1. FeCoB2 in P2_1/m, No. 11, (010) biaxial strain, ε = +1.2%: PBEsol total magnetic moment per atom 0.0 μB/atom
2. spinel CdCr2S4 in Fd-3m, +1% biaxial strain in the (001) plane: HSE06 total magnetic moment per atom 0.9 μB/atom; vs measured: unstrained CdCr2S4 (spinel, Fd-3m): saturation moment per atom 0.86 μB
3. cubic elpasolite Rb2KVF6, ε = -3.6% along [111], all other strain components zero: WC total magnetic moment per atom 0.2 μB/atom
4. LuVO3 in Pm-3m, No. 221, fixed PrVO3 cell: PBEsol+U (remark: doubtful) total magnetic moment per atom 0.1 μB/atom
5. LiMnAs in P4/nmm, No. 129, +2% axial strain in the [110] direction: PBE total magnetic moment per atom 0.6 μB/atom
6. K2LiOs2O6 in R-3, No. 148: AM05 total magnetic moment per atom 0.1 μB/atom
7. Sr3CrFeO6 in R-3c, No. 167: r2SCAN total magnetic moment per atom 0.2 μB/atom
8. RhCo in Pm-3m: rSCAN total magnetic moment per atom 1.6 μB/atom